Q: What does DFT-PBE give for β-trisilicon tetranitride (space group P6$_3$/m) (initial structure: P63)?
A: The energy relative to the P63/m structure is 0.01 meV/atom.

Task: estimate the DFT-r2SCAN result for hexagonal Ge$_3$As$_4$ (space group P6$_3$).
Answer: energy relative to the P63/m structure -33.67 meV/atom